Q: What does LAK on r2SCAN geometries give for an O atom (of a hydroxyl; neighbours Ga at 2.04 Å (which has 6 O), In at 2.32 Å (5 O), In at 2.39 Å (6 O); H at 0.971 Å; 0.97 Å from the defect) at interstitial H (charge +1; as a hydroxyl; nearest metals Ga at 2.4 Å, In at 2.6 Å, Ga at 2.9 Å, In at 2.9 Å and In at 3.1 Å) in a-InGaO (In:Ga = 2:1) (remark: such values missed their lab check; a learned potential made the glass)?
A: The quadrupole coupling C_Q of ¹⁷O is -6.71 MHz and the field-gradient asymmetry η is 0.51.

Q: What does LAK on r2SCAN geometries give for an O atom (bonded to 1 Ga and 2 Zn; 3.84 Å from the defect) at an O vacancy (charge 0; the missing O was bonded to 2 Ga and 1 Zn; nearest metals Ga at 1.6 Å, Ga at 1.7 Å, Zn at 2.7 Å, Ga at 3.4 Å and Zn at 3.5 Å) in amorphous In-Ga-Zn-O (In:Ga:Zn = 2:3:1) (remark: such values missed their lab check; a learned potential made the glass)?
A: The quadrupole coupling C_Q of ¹⁷O is 4.17 MHz.